Simulation summary

Task: estimate the TASK result for CsCl-type LiAg (remark: not checked against measurements).
Answer: total Fermi surface area, summed over both spins 30.2 Å⁻², ⟨v_F⟩ 13.1 ×10⁵ m/s and density of states at the Fermi level 0.235 states/(eV atom)

Q: What does DD-PBE0 on HSE06 geometries give for Mg on Si's site next to a vacancy of Si in 4H-SiC (space group P63mc) (4H polytype, charge +1, spin 3/2, on the quasi-cubic site of Si and the quasi-cubic site of Si, about C1 symmetry, nucleus: Mg with 4 C at 2.10 to 2.49 Å, part of the defect, 3.6 Å from the atom with the most spin) (remark: a state with opposed spins is lower; the ground state is unsure)?
A: The ²⁵Mg nuclear quadrupole coupling constant is -15.0 MHz and the ∫(ρ↑ − ρ↓) dV over the atom's Voronoi cell is 0.049 electrons.

Q: What does r2SCAN give for an O atom (bonded to 1 In and 2 Ga; to 2 In and 2 Ga without the defect; 1.86 Å from the defect) at interstitial H (charge +1; as a hydroxyl; nearest metals Zn at 2.4 Å, Ga at 2.5 Å, In at 2.6 Å, In at 2.9 Å and Ga at 3.0 Å) in amorphous In-Ga-Zn-O (In:Ga:Zn = 3:2:1) (remark: such values missed their lab check; a learned potential made the glass)?
A: The ¹⁷O QCC (C_Q) is 2.31 MHz and the EFG tensor asymmetry is 0.18.

Task: estimate the ωB97M-V//PBE0-D3(BJ) result for the gas-phase reaction Al(N(CH3)2)2(iPr-amd) → AlH(N(CH3)2)(iPr-amd) + CH3NCH2 (iPr-amd: N,N'-diisopropylacetamidinate) (remark: this method missed its lab check on main-group barriers).
Answer: activation enthalpy ΔH‡ at 298 K, one step 216.9 kJ/mol

Q: What does HSE06 give for hydrogen interstitial defect in a-In-Zn-O, In/Zn = 1/5 (150-atom sample no. 6) (remark: a learned potential made the glass; not checked against measurements; the RPA puts such levels lower in energy)?
A: The conduction band minimum minus the (+1/-1) transition level from the lowest formation energy over sites in each charge state (only the hydride included for -1) is -0.79 eV and the (+1/-1) charge transition level below the conduction band minimum, between the most stable site of each charge state is -0.76 eV.

Q: What does r2SCAN+rVV10//rev-vdW-DF2 give for Al* on Ru(10-15) (remark: the same calculation in rev-vdW-DF2 missed its lab check)?
A: The ΔE_f (reference: Al(s)) is -1.97 eV.

Task: estimate the r2SCAN+rVV10 result for Ga,Ta-codoped polar orthorhombic ZrO2 (Pca2₁) with 12.5% Ga and 12.5% Ta on the cation sites (stress-free, one quasi-random Zr24Ga4Ta4O64 cell, single domain, axis 1 the long one and 3 along the polarization as counted from fluorite) (remark: not checked against measurements; linear only in small strains).
Answer: d31 -37.9 pm/V, d32 -15.7 pm/V, d15 -10.6 pm/V and d24 6.5 pm/V

Task: estimate the transition-state theory with Eckart tunneling on ωB97M-V//ωB97X-D3(BJ) result for the gas-phase abstraction pathway from Zn(C2H5)2 + OH to Zn(C2H4)(C2H5) + H2O (remark: in ωB97M-V at 300 °C it's limited by collisions, so only an upper bound; overstated, as the saddle lies below the reactants).
Answer: log10(k_∞/k_coll) at 100 °C 0.0, log10(k_∞/k_coll) at 200 °C 0.0, log10(k_∞/k_coll) at 300 °C 0.0 and log10(k_∞/k_coll) at 400 °C 0.0

Q: What does r2SCAN ΔSCF on HSE06 geometries give for an O atom (bonded to 1 Zn at 2.05 Å and 3 In at 2.05 to 2.13 Å; 3.8 Å into the amorphous In3GaZn2O8 from the interface) in a stack of amorphous In3GaZn2O8 capped with amorphous HfO2 (remark: atoms' shifts narrowly missed their lab check; one small model of the interface)?
A: The core-level shift (CLS) of O 1s from its mean binding energy at interior sites of the amorphous In3GaZn2O8 is -0.45 eV.

Q: What does PBE0-D3(BJ) give for the gas-phase reaction WF4(OH)2 → WF3(OH)2 + F?
A: The W-F bond distance to the departing ligand in the reactant complex is 1.865 Å, the total Mayer-Wiberg bond order to the leaving ligand is 0.73, the relaxed stretching force constant of the bond being broken is 410 N/m, the Q_Bader(L), L = leaving ligand, reactant geometry is -0.64 e and the non-ZPE-corrected dissociation energy to fragments in their unrelaxed geometries is 549 kJ/mol.

Task: estimate the r2SCAN-D4//rev-vdW-DF2 result for solid Mg(C5Me5)2 (molecular crystal, space group P21/c, 6 formula units per primitive cell) (remark: the same calculation in rev-vdW-DF2 missed its lab check on differences between like compounds).
Answer: E_sub (no ZPE or thermal corrections) 98.2 kJ/mol, latent heat of sublimation at 298 K, estimated by subtracting 2RT from the static energy 93.3 kJ/mol and D4 dispersion contribution to the static sublimation energy 66.7 kJ/mol

Task: estimate the r2SCAN+rVV10//rev-vdW-DF2 result for NH2NH on Rh(111) with 6.0 preadsorbed Cl atoms per nm² (1.01 nm² cell) (remark: the same calculation in rev-vdW-DF2 missed its lab check on clean surfaces; the slab's lower magnetic state isn't used).
Answer: E_form using NH3 gas and H2 gas as references 0.74 eV and change in adsorption energy relative to the clean surface (positive = weaker binding) 0.32 eV

Q: What does scalar-relativistic r2SCAN give for an isolated neutral Zr–Au atom pair (lowest electronic state found, the interaction energy over the bare nuclei's repulsion) (remark: not checked against measurements)?
A: The V(r)/[Z₁Z₂e²/(4πε₀r)] at a separation of 0.8 Å is 0.0120, the V(r)/[Z₁Z₂e²/(4πε₀r)] at a separation of 0.9 Å is 0.00814 and the V(r)/[Z₁Z₂e²/(4πε₀r)] at a separation of 1 Å is 0.00555.

Task: estimate the ωB97X-D3(BJ) result for the reactant complex of the gas-phase reaction Ru(C2H5)Cp(CO) + Si(NH2)4 → RuH(NHSi(NH2)3)(C2H5)Cp(CO) (singlet; second reactant: a molecular model of an amino group; surface modeled: silicon nitride).
Answer: distance between the H and N atoms whose bond is broken in the reaction 1.01 Å, Mayer bond order of the H–N bond broken in the reaction 0.92, Ru–H separation for the bond created by the reaction 2.62 Å, Mayer bond order for the ruthenium–hydrogen bond established in the course of the reaction 0.04, Ru–N separation for the bond created by the reaction 2.17 Å and Mayer bond order for the ruthenium–nitrogen bond established in the course of the reaction 0.44

Task: estimate the PBEsol with a finer k-mesh on r2SCAN+rVV10 geometries result for a wurtzite-structured Al0.86Sc0.14N(0001) thin film with ruthenium (0001) top and bottom electrodes shorted together (8 cation planes thick, ordered alloy with zigzag chains of the rarer cation, hcp Ru strained to fit the film, abrupt single-domain model) (remark: the same calculation in HSE06 missed its lab check).
Answer: electron injection barrier at the electrode from which the polarization points away 1.60 eV, φ_Bn at the interface where P points from the film into the electrode 1.92 eV, p-type SBH (polarization away from the interface) 1.78 eV and hole Schottky barrier height with polarization pointing toward the interface 1.47 eV

Task: estimate the HSE06 result for B-Gd co-doped wurtzite AlN with 12.5% B and 12.5% Gd on the cation sites (stress-free, one quasi-random Al36B6Gd6N48 cell, single domain) (remark: not checked against measurements).
Answer: e33 1.59 C/m2, e31 -0.59 C/m2, e15 -0.45 C/m2 and clamped-film piezoelectric coefficient e31,f -1.25 C/m2

Q: What does r2SCAN+rVV10 give for Ir_4 on single-layer WS2 (lowest flat-lying form)?
A: The shortest Ir-Ir distance in the cluster is 2.44 Å, the closest contact with a surface S atom is 2.15 Å, the net Bader charge of the cluster is 0.21 e, the Σm_Hirshfeld over the cluster atoms (spin only) is 3.6 μ_B and the adhesion energy of the cluster to the support, without cluster relaxation energy (positive = attractive) is 4.13 eV.

Task: estimate the harmonic transition-state theory on rev-vdW-DF2 result for dissociation of adsorbed N2 into 2 adsorbed N atoms on Al/Ir-terminated IrAl(110) (remark: this method missed its lab check on barriers; a much lower path may exist).
Answer: log10(k_f/s⁻¹) at 200 °C -18.2, log10(k_f/s⁻¹) at 300 °C -13.0, log10(k_f/s⁻¹) at 400 °C -9.3, lg(k_rev/s⁻¹) at 300 °C, site-normalised, unit coverages -6.1 and log10 of the reactive sticking coefficient at 300 °C -23.7

Q: What does HSE06 give for N on Si's site in beta-Si3N4 (space group P63/m) (charge 0, spin 1/2, about C1 symmetry, nucleus: Si with 4 N at 1.71 to 1.79 Å, 2.8 Å from the atom with the most spin) (remark: the isotropic part lacks core polarization)?
A: The ²⁹Si isotropic hf coupling (A_xx + A_yy + A_zz)/3 is -16.1 MHz and the anisotropic ²⁹Si hyperfine constant b (A∥ = a + 2b) is -1.78 MHz.

Task: estimate the r2SCAN+rVV10 result for a C atom (in a molecule with no bond to the surface; bonded to 3 H and Ga; C-Ga 1.96 Å) of intact adsorbed GaMe3 on amorphous SiO2 with 4.1 OH per nm² (coverage 0.69 per nm²) (remark: one small patch, and a learned potential made the glass; the surface is metastable, as it has a lower form).
Answer: C–H bond length 1.09 Å and height above the topmost non-hydrogen atom of the adsorbate-free surface 1.7 Å

Task: estimate the r2SCAN result for an O atom (bonded to 1 In and 2 Ga; 3.98 Å from the defect) at interstitial H (charge +1; as a hydroxyl; nearest metals Ga at 2.5 Å, Ga at 2.5 Å, Ga at 2.7 Å, Ga at 3.3 Å and Ga at 3.5 Å) in amorphous In-Ga-O with In:Ga = 1:2 (remark: not checked against measurements; a learned potential made the glass; without the cell's charged background, about 0.2 eV higher per unit of positive charge; with the core hole its sign may differ).
Answer: initial-state ΔBE(O 1s) vs. the O mean in the defect-free film -0.57 eV and O 1s binding energy shift in the initial-state approximation, relative to the same atom without the defect 0.09 eV

Task: estimate the rev-vdW-DF2//r2SCAN+rVV10 result for the reaction AlBr* + 2 F* → Al vacancy + AlF2Br(g) at a top Al atom (originally bonded to 4 F and 2 O) on amorphous AlOF (in a rebuilt form of the surface, 1.39 nm² cell) (remark: not checked against measurements; one site of one small amorphous model).
Answer: energy to desorb the etch product 4.65 eV

Q: What does LAK on r2SCAN geometries give for an O atom (bonded to 2 In and 1 Zn; 3.02 Å from the defect) at an O vacancy holding one H (charge +1; as H on metal; the missing O was bonded to 1 In, 1 Ga and 2 Zn; nearest metals Zn at 2.0 Å, Zn at 2.0 Å, In at 2.5 Å, Ga at 2.9 Å and Ga at 3.2 Å) in amorphous In-Ga-Zn oxide (In:Ga:Zn = 3:1:2) (remark: such values missed their lab check; a learned potential made the glass)?
A: The ¹⁷O QCC (C_Q) is 3.96 MHz.

Q: What does r2SCAN + spin-orbit coupling give for La3Ta2N6 (space group I4/mmm) (r2SCAN structure)?
A: The ⟨v_F⟩ is 5.86 ×10⁵ m/s.